Compound  Space group  Case  Theory  Remark  Result
bare W(110) slab  -  H2 adsorbed on a full inhibitor layer of pyridine (bound by pyridine → C5H4N* + ½ H2; 4.7 per nm²), 1.48 nm² surface unit cell  RPBE//r2SCAN+rVV10  r2SCAN+rVV10 missed its lab check on layers' densities and losses  ΔE_ads for the molecularly adsorbed state (negative = stable) 0.09 eV
gas-phase dissociation MoO2(NMe2)⁺ → MoO2⁺ + NMe2  -  -  ωB97M-V//ωB97X-D3(BJ)  not checked against measurements  dissociation energy at 0 K 4.36 eV
ZnO (wurtzite), Sr content 8.33% of cation sites  -  fully relaxed Zn₄₄Sr₄O₄₈ supercell, one special quasi-random structure  r2SCAN+rVV10  -  volume per cation 24.51 Å³; c/a ratio 1.595; ⟨u⟩ 0.3827
β-silicon nitride  P6₃/m  Hᵢ–V_{N} center, charge +1, spin 1/2, on the N site with 3 Si at a mean 1.73 Å, about Cs symmetry, nucleus: Si with 3 N at 1.71 to 1.73 Å, with the most spin  DD-PBE0 on HSE06 geometries  this charge is never the stable one; the isotropic part lacks core polarization  ²⁹Si Fermi contact term -327 MHz; b(²⁹Si) (A∥ = a + 2b) -25.9 MHz
amorphous HfO₂ with 6.7 OH groups/nm²  -  surface O atom (bonded to Hf, and to Mo of the adsorbate; 0.8 Å below the adsorbate-free surface's top heavy atom) beside intact adsorbed MoF6, θ = 0.84 nm⁻²  r2SCAN ΔSCF on r2SCAN+rVV10 geometries  its lab check passed, but had no case like this; one small patch, and a learned potential made the glass; partly dissociated, with a bond stretched by over 18%; a bond of the surface opens  ΔBE_initial(O 1s) vs. substrate peak 1.81 eV
rock salt-type AlN:Ga (50% of cations)  -  fully relaxed Al₂₄Ga₂₄N₄₈ supercell, one special quasi-random structure  r2SCAN+rVV10  -  effective coordination number around Al 6.0; mean Al bond length 2.044 angstrom; effective coordination number around Ga 6.0; mean Ga bond length 2.081 angstrom; effective coordination number around N 6.0; mean N bond length 2.062 angstrom
step Ni(CH₃CH(CH₂)NC(CH₃)NCH(CH₃)CH₃)* → Ni* + CH₃CH(CH₂)NC(CH₃)NCH(CH₃)CH₃* on the Al/Ni-terminated NiAl(110) surface  -  -  rev-vdW-DF2  the saddle has no imaginary mode on a rigid slab  transition-state Ni–N bond length for the bond being broken 3.12 angstrom; net Bader charge of the adsorbate at the transition state -1.88 e; ZPE correction to Ea,fwd 0.00 eV
bare Mo(110)  -  C atom (bonded to H and 2 C, and to 2 Mo of the surface; one of 2 alike) of intact adsorbed Mo(C6H6)2, coverage 0.89 per nm²  RPBE ΔSCF on r2SCAN+rVV10 geometries  its lab check passed, but had no case like this; partly dissociated, with a bond stretched by over 18%; at best metastable, as a reacted form is lower  Fermi-referenced C 1s XPS binding energy calibrated to a single measured peak 284.25 eV
a-InGaZnO₄ at a low density of 5.53 g/cm³  -  Ga atom (bonded to 4 O; 3.56 Å from the defect) at interstitial H (charge -1; as H on metal; nearest metals Zn at 1.6 Å, Zn at 1.7 Å, Zn at 2.9 Å, Zn at 3.1 Å and In at 3.3 Å)  r2SCAN  such values missed their lab check; a learned potential made the glass; usually not the lowest form at this charge  ⁷¹Ga quadrupole coupling constant (C_Q) 18.9 MHz; electric field gradient asymmetry parameter 0.63
clean α-Al₂O₃(0001)  -  C atom (in CH3; bonded to 3 H, and to Al of the surface) of reacted SiMe3(OMe) (split into C3H9OSi (on Al and O) and CH3 (on Al)), θ = 0.73 nm⁻²  HSE06 ΔSCF on r2SCAN+rVV10 geometries  not checked against measurements; other products may be lower  core-level C 1s binding-energy shift (relative to C bonded to 3 H and Si in gaseous SiMe3(OMe)) -1.74 eV
rutile TiO2  -  (111) film at 0% biaxial strain, space group I212121, the ideal rutile cell's axes a ≤ b, single domain at 0 K and fixed strain  PBEsol  the same calculation in r2SCAN+rVV10 missed its lab check; its symmetry isn't settled; undoped rutile TiO2 comes out much too soft  secant permittivity along the film normal between ±1 MV/cm 335; induced polarization along the film normal at E = 1 MV/cm 29.54 μC cm⁻²; energy-storage density W at 1 MV/cm normal to the film 9.85 J/cm³
EI fragmentation MnO + e⁻ → O⁺ + Mn + 2e⁻ in the gas phase  -  -  r2SCAN-D4//ωB97X-D3(BJ)  not checked against measurements  thermochemical threshold at 0 K 18.51 eV
Na adatom on free-standing 1L 1H-MoSe₂ with one top-face Se atom exchanged for O  -  -  HSE06+rVV10 on r2SCAN+rVV10 geometries  not checked against measurements  ΔE‡ for downward passage through the sheet, relative to the landing site on the upper face 5.14 eV; crossing barrier from the lower face to the upper face, with the landed adatom as initial state 4.67 eV
an isolated pair of neutral Rh and Re atoms  -  lowest electronic state found, relative to the separate atoms  scalar-relativistic LDA  not checked against measurements; lacks spin-orbit coupling, which matters here  two-body interaction energy at 1.1 Å separation 136.5 eV; two-body interaction energy at 1.2 Å separation 80.43 eV; two-body interaction energy at 1.3 Å separation 45.90 eV; two-body interaction energy at 1.4 Å separation 24.75 eV; two-body interaction energy at 1.5 Å separation 11.93 eV; two-body interaction energy at 1.6 Å separation 4.291 eV
cubic diamond (carbon)  -  Oᵢ defect, charge 0, atom: C with 1 O at 1.27 Å and 3 C at 1.48 to 1.54 Å, 1.3 Å from the defect  PBEsol ΔSCF on r2SCAN geometries  such values missed their lab check  C 1s core-level shift relative to the perfect crystal 0.69 eV
(2×1)-reconstructed silicon (100) surface with one bromine atom bonded to each dimer atom  -  recoil ejection of Br from the surface, single trajectory, topmost Br bonded to 1 surface Si atom and given 4.879 eV of kinetic energy along the outward normal, 1.18 nm² supercell, T = 0 K  r2SCAN molecular dynamics  -  outward normal displacement of Br at t = 16.14 fs 0.53 angstrom; outward normal displacement of Br at t = 34.81 fs 1.06 angstrom; outward normal displacement of Br at t = 53.45 fs 1.50 angstrom; outward normal displacement of Br at t = 81.28 fs 2.00 angstrom; outward normal displacement of Br at t = 121.02 fs 2.53 angstrom
Langmuir–Hinshelwood step Ir(CH₂CHCH₂)* + H* → Ir* + CH₃CHCH₂* on the Al/Ir-terminated (110) face of IrAl  -  -  harmonic transition-state theory on optB88-vdW//rev-vdW-DF2  the same calculation in rev-vdW-DF2 missed its lab check on barriers; a much lower path may exist  log10(kf/s⁻¹) at 200 °C, per site at unit coverages -2.8; log10(kf/s⁻¹) at 300 °C, per site at unit coverages -0.2; log10(kf/s⁻¹) at 400 °C, per site at unit coverages 1.6; log10 of the reverse rate coefficient in s⁻¹ per surface site at 300 °C, for unit coverages of the reacting species 7.8
single-atom F adsorbate on the mixed Ni+Si termination of NiSi(111)  -  -  rev-vdW-DF2  -  d(F_ads–Si_surf), shortest 1.62 angstrom
polar o-ZrO₂ with 6.25% of the cations replaced by Ge  -  (001) layer under equibiaxial strain of -2%, one Zr₃₀Ge₂O₆₄ special quasi-random cell, domain-wall-free polarization reversal through the tetragonal phase  r2SCAN  not checked against measurements  ferroelectric switching energy barrier 26.2 meV per formula unit; reaction energy of polarization switching, E_final − E_initial, without dopant rearrangement 10.6 meV per formula unit; switched charge density along c divided by two (Ps) 49.4 μC cm⁻²
low quartz (silicon dioxide)  -  Fᵢ–N_{O} center, charge -1, spin 1/2, about C1 symmetry, nucleus: O with 2 Si at 1.61 to 1.62 Å, 2.8 Å from the atom with the most spin  DD-PBE0 on HSE06 geometries  -  Fermi contact hyperfine coupling a_iso of ¹⁷O -4.21 MHz; uniaxial hyperfine constant b of the oxygen-17 nucleus (A∥ = a + 2b) -3.03 MHz; ¹⁷O quadrupole coupling constant -5.77 MHz; atomic spin population (Voronoi partitioning) 0.014 electrons
single Ru atom on free-standing ML 1H-WSe₂ with one empty Se column  -  -  rev-vdW-DF2 on r2SCAN+rVV10 geometries  the same calculation in r2SCAN+rVV10 missed its lab check  −ΔE_ads at the most stable site, relative to the free atom 4.83 eV; energy at the penetration transition state, referenced to the free atom -3.14 eV; energy relative to an adatom on the pristine sheet at its deepest site -2.33 eV; energy at the top of the pass-through path measured from the adatom state on the pristine monolayer -0.63 eV
Ni-Al compound Ni₅Al₃  Cmmm  0.2 at.% Ni excess, a < b  PBEsol + dilute-defect thermodynamics  the same calculation in r2SCAN missed its lab check on diffusion in compounds  effective diffusion activation energy along [100] at 300 °C, Ni vacancy mechanism, sum of formation and migration energies 2.57 eV; Q_eff (E_f + Em) for diffusion via Ni interstitials, ∥ a, 300 °C 4.04 eV
Si₀.₅Ge₀.₅(100)-(2×1) slab whose dimer atoms each carry one H  -  O atom (bonded to 2 Si of the surface) of reacted RuO4 (split into O3Ru (on Ge and Si) and O (on Si)), θ = 0.82 nm⁻²  r2SCAN+rVV10  one random arrangement of the alloy; other products may be lower  min. O-Si bond length (to surface) 1.65 angstrom; d_max(O–Si_surf) 1.66 angstrom; z coordinate relative to the highest non-hydrogen atom of the slab without adsorbate -0.4 angstrom
otherwise H-covered (0001̄) surface of 4H-SiC  -  reaction SiH3* → SiH3(g) (desorption of a radical) at a surface C atom, with an H-terminated C neighbour, 0.98 nm² supercell  r2SCAN+rVV10  -  length of the C-Si bond before it breaks 1.86 Å
thermal ALD of Ir on Ir(211) from IrF6, then Si2H6  -  doses: 10 Pa for 2 s then 100 Pa for 10 s, with 5 s purges  a mean-field microkinetic model on optB88-vdW//rev-vdW-DF2 (worse than guessing on published processes)  this model missed its lab check; every site acts as a step edge in the model; some by-products' volatility is assumed; near this end, the outcome rests on a by-product's vapour pressure, which is very unsure  minimum temperature of the ALD window, scanned from 50 to 400 °C 50 °C
e + CH₂=CHCN → H + CH₂CCN+ + 2e (dissociative ionization, gas phase)  -  parent molecule: acrylonitrile  ωB97M-V//ωB97X-D3(BJ)  -  thermochemical threshold at 0 K 13.68 eV
polar orthorhombic (Pca21) HfO2 with Gd on 12.5% of the cation sites and compensating vacancies on 3.12% of the O sites  -  (111) film at -2% biaxial strain, one quasi-random Hf28Gd4O62 cell, single domain, axis 1 the long one and 3 along the polarization as counted from fluorite  LDA  not checked against measurements  elastic stiffness coefficient c44 (Voigt notation) 80 GPa; elastic stiffness coefficient c55 (Voigt notation) 82 GPa; elastic stiffness coefficient c66 (Voigt notation) 111 GPa
the aqueous cleavage of the Si-C bond of Si(OSiH3)2(OH)-CH3 (a cluster model of a low-k organosilicate) by HF2⁻  -  3 further explicit waters, etchant at 1 mol/L, an alternative to the lowest path found, associative path  ωB97M-V/C-PCM//B3LYP-D4  this method missed its lab check  Gibbs free energy barrier at 25 °C (largest rise from the reactants or any preceding minimum) 168.3 kJ/mol
aqueous cleavage of the Si-O bond of Si(CH(CH3)2)(OH)2-OSiH3 (a cluster model of a low-k film or a silane's monolayer) by HF2⁻  -  associative pathway, 3 additional explicit waters, etchant concentration 1 mol/L  ωB97M-V/SMD//B3LYP-D4  this method missed its lab check  G_rel of the reactant complex (RC) at 25 °C, with the infinitely separated reactants set to zero 16.1 kJ/mol; Gibbs free energy change at 25 °C from the separated reactants to transition state 1 (Si-F bond-forming step) 62.4 kJ/mol; free energy ΔG of the reaction intermediate referenced to infinitely separated reactants (adduct, 25 °C) 50.6 kJ/mol; Gibbs free energy of TS2 (Si–O bond cleavage with H transfer) relative to the separated reactants at 25 °C 52.9 kJ/mol; ΔG(separated reactants → product complex) at 25 °C 17.1 kJ/mol
gaseous CrO3⁺  -  doublet, cation of: chromium trioxide  ωB97X-D3(BJ)  -  ZPVE 0.238 eV
amorphous SiO2 with one OH group to six Si (modelled as Si36O75H6)  -  reaction Si-O + NH3 → Si-NH2 + H-O of one molecule with one Si-O bond, at one 1.61 Å bond picked as typical, with the attacked Si bonded to 4 O, and the leaving O to 2 Si at an angle of 134° to the bond  r2SCAN+rVV10  this method missed its lab check on reaction energies; the glass is a bond-switching model  ΔEr with respect to the isolated gas molecule and the empty glass host (exothermic if < 0) 1.03 eV
an O vacancy holding two H in amorphous In-Zn oxide (In:Zn = 1:2)  -  mean over sites  HSE06 (relaxed in HSE06) + transition-state theory with r2SCAN prefactors  a learned potential made the glass; not checked against measurements  base-10 logarithm of the transition-state-theory rate (per second) of the lowest-barrier H hop between metal neighbors, q = 0, 100 °C 5.8; base-10 logarithm of the transition-state-theory rate (per second) of the lowest-barrier H hop between metal neighbors, q = 0, 250 °C 8.0; base-10 logarithm of the transition-state-theory rate (per second) of the lowest-barrier H hop between metal neighbors, q = 0, 400 °C 9.2